Computed values

According to GGA-PBE, the indium gallium antimonide InGaSb2 (No. 156) has an elastic stiffness c44 of 18.66 GPa.
At the MACE-MPA-0 (machine-learned potential) level, the scandium gallium aluminum nitride ScGa2Al3N6 (No. 156) shows an elastic stiffness c44 of 55.87 GPa.
According to MACE-MPA-0 (machine-learned potential), Ag3SbO3 (No. 161) has an elastic stiffness c44 of 16.72 GPa, a Poisson's ratio ν_H in the Hill approximation of 0.385, a v_L (polycrystal) of 3.113 km s⁻¹, an aggregate shear-wave velocity V_S of 1.347 km s⁻¹ and an elastic Debye temperature θ_D of 182.0 K.
According to PET-OMAD-S (machine-learned potential), CdZn5Se6 (P3m1) has an elastic stiffness c44 of 21.37 GPa.
According to SevenNet-l3i5 (machine-learned potential), the zirconium molybdenum vanadium nitride Zr3Mo2VN6 (No. 156) has an elastic stiffness c44 of 78.31 GPa.
According to MACE-MPA-0 (machine-learned potential), Ba2PbSnO6 (P4/mmm) has an elastic stiffness c44 of 59.78 GPa.
According to SevenNet-l3i5 (machine-learned potential), the silver scandium fluoride AgScF4 (No. 166) has an elastic stiffness c44 of 8.71 GPa.
According to GGA-PBEsol, L12 Pt3Ga (Pm-3m) (on the lattice of Pt3Al) has an elastic stiffness c44 of 120.3 GPa, a Poisson's ratio ν_H in the Hill approximation of 0.333, a v_L (polycrystal) of 4.634 km s⁻¹, an aggregate shear-wave velocity V_S of 2.319 km s⁻¹ and an elastic Debye temperature θ_D of 317.4 K.
According to PET-OMat-S (machine-learned potential), Hf2V2GeSi (No. 99) has an elastic stiffness c44 of 96.32 GPa and a Poisson's ratio ν_H in the Hill approximation of 0.325.
At the PET-OMat-S (machine-learned potential) level, the tantalum tungsten boride TaWB4 (No. 187) shows an elastic stiffness c44 of 223.0 GPa.
At the PET-MAD-S 1.6 (machine-learned potential) level, Al7N4P3 (R3m) shows an elastic stiffness c44 of 57.84 GPa.
According to PET-OMat-S (machine-learned potential), HfZr3C3N (No. 160) has an elastic stiffness c44 of 166.8 GPa, a Poisson's ratio ν_H in the Hill approximation of 0.209, a v_L (polycrystal) of 7.332 km s⁻¹, an aggregate shear-wave velocity V_S of 4.449 km s⁻¹ and an elastic Debye temperature θ_D of 626.9 K.